DFT results

Within r2SCAN with HSE06 band edges, Cu at an interstitial site (Cu_i) in rutile ZnF2 (P42/mnm, #136) is found to have a transition level ε(+3/+2) measured from the VBM of 0.51 eV, a transition level ε(+3/+2) measured down from the CBM of 5.64 eV, a transition level ε(+2/+1) measured from the VBM of 2.97 eV and a transition level ε(+2/+1) measured down from the CBM of 3.18 eV.